Simulation summary

monoclinic C3 N4 Zr8 (C2/m, no. 12)
functional: r2SCAN
net magnetization: 0.00 μB/atom

tetragonal Au1 Ga1 Se2 (110) (I-42d, no. 122)
functional: r2SCAN+rVV10
remark: perhaps lowered by a distortion
surface energy γ: 0.30 J/m²